compound, system, theory, remark, result
TiI4 adsorbed on Al-terminated γ-TiAl(110), -, rev-vdW-DF2, "an adsorbed state has a lower form, perhaps behind a barrier", closest I(ads)–Al(surf) contact 2.99 Å; d_max(Ti-I) within the adsorbate 2.65 Å
HfI4 adsorbed on bare α-Al2O3(0001), "coverage 0.73 per nm², intact", r²SCAN+rVV10, "at best metastable, as a reacted form is lower in r2SCAN+rVV10", shortest bond length between an I atom of the adsorbate and an Al atom of the surface 2.62 Å; shortest bond length between an Hf atom of the adsorbate and an O atom of the surface 2.08 Å; largest change in d(Hf–I) from the free to the adsorbed molecule 0.352 Å